Compound & System & Functional & Remark & Result \\
\hline
skutterudite LaRu4Sb12 & r2SCAN-relaxed structure & hybrid DFT (HSE06) & - & ρλ at constant λ 40.6 ×10⁻¹⁶ Ω m² \\
otherwise H-covered Si(001)-2×1 & band of the twist of SiH2 bonded to Cl and Ge (one mode per cell) at the reacting site after the step SiH2Cl2(g) → SiH2Cl* + Cl* (at the two atoms of one dimer (bare Si and bare Ge)), 2.4 nm² cell & DFT (PBEsol) & not checked against measurements; the product may have lower forms; rough, from few k-points & IR intensity per cell summed over both in-plane directions 12 km/mol \\